Computed values

monoclinic Zn9Ni3Sr [C2/m]
functional: r²SCAN
unscreened Drude plasma frequency ħω_p: 4.58 eV
minimum Drude plasma frequency over polarization directions: 4.16 eV
energy of the lowest plasmon mode: 12.39 eV
plasmonic quality factor −ε1/ε2 at 633 nm: 0.26
solar absorptivity of the opaque material: 32 %
luminous transmittance of a 10 nm thick film: 22 %

monoclinic AuKI4 [P2_1/c]
functional: r²SCAN+rVV10
effective mass of electrons: 0.41 m0

rhombohedral GaTi2C [R-3m]
functional: r²SCAN
plasma energy: 4.01 eV
r.m.s. Fermi speed: 5.19 ×10⁵ m/s
ρ·λ: 16.0 ×10⁻¹⁶ Ω m²
min. plasma freq.: 2.51 eV
largest principal value of ωp: 4.58 eV
best-axis ρλ: 12.2 ×10⁻¹⁶ Ω m²

Co2RhCl8 [C2/m]
functional: r²SCAN+U+rVV10
plasma energy: 0.29 eV
r.m.s. Fermi speed: 0.77 ×10⁵ m/s
ρ·λ: 483 ×10⁻¹⁶ Ω m²
min. plasma freq.: 0.22 eV
largest principal value of ωp: 0.39 eV
best-axis ρλ: 296 ×10⁻¹⁶ Ω m²

orthorhombic IrY [Pnma]
functional: r²SCAN
imaginary part of the interband dielectric function at 3 eV: 14
imaginary part of the interband dielectric function at 5 eV: 8.0

CaCr2O(PO4)2 [Pnma]
functional: r²SCAN+U
E_f: -2.71 eV/atom

monoclinic PaLaLi2Te4 [P2/m]
functional: r²SCAN+rVV10
magnetic moment: 0.00 μB/atom

orthorhombic Ni2Fe3 [Immm]
functional: r²SCAN with spin–orbit coupling
total spin magnetisation (μ₀M_spin): 2.07 T
experiment: Fe0.6Ni0.4 (alloy, L1_0, P4/mmm): saturation magnetisation 1.847 T (film)